| Compound | Symmetry | Theory | Result |
|---|---|---|---|
| GaAlBAs3 | P3m1 | TM | hole effective mass mh* harmonically averaged over directions 0.176 mₑ |
| Zn3PbTeS3 | No. 6 | r2SCAN | hole effective mass mh* harmonically averaged over directions 0.915 mₑ; maximum zone-centre phonon frequency ω_max of the modelled cell 313.4 cm^-1 |